Computed values

| formula | symmetry | case | theory | harmonic average of the effective mass of holes over crystal directions [m0] |
|---|---|---|---|---|
| ordered ZnS$_{0.2}$Te$_{0.8}$ | R3m, rhombohedral | +2.4% (0001) biaxial strain | vdW-DF-C09 | 0.220 |